Q: What does r²SCAN give for Zr3Rh intermetallic (space group I-42m, tetragonal)?
A: The ħω_p is 1.88 eV, the rms band velocity at the Fermi level is 1.59 ×10⁵ m/s, the ρ0 × λ is 24.1 ×10⁻¹⁶ Ω m², the plasma frequency along the direction where it is lowest is 1.78 eV, the Drude plasma energy (maximum over directions) is 2.06 eV and the resistivity × MFP along the best axis is 19.7 ×10⁻¹⁶ Ω m².